Computed values

## rhombohedral Pd6Te (space group R-3m)
r2SCAN results
real part of the dielectric function at 633 nm: -8.3
imaginary part of the dielectric function at 633 nm: 19

## Cu3AgZn2 (space group C2/m)
r2SCAN results
real part of the dielectric function at 633 nm: -16
imaginary part of the dielectric function at 633 nm: 2.6